Calculations on RbCr(SO4)2 (space group P-3, trigonal) with r²SCAN+U yield a VBM offset between the two spin channels of 0.72 eV and a fully spin-polarised energy range at the bottom of the conduction band of 0.79 eV. With r²SCAN, we obtain for V5Se2S6 (space group C2/m, monoclinic) a VBM offset between the two spin channels of 0.32 eV and a fully spin-polarised energy range at the bottom of the conduction band of 0.16 eV. Calculations on apatite-type Ba5Mn3O12F with r²SCAN+U yield a VBM offset between the two spin channels of 0.03 eV and a fully spin-polarised energy range at the bottom of the conduction band of 0.03 eV. With r²SCAN+U+rVV10, we obtain for RbCaCoCl5 (space group C2/c) a VBM offset between the two spin channels of 0.18 eV and a fully spin-polarised energy range at the bottom of the conduction band of 1.57 eV.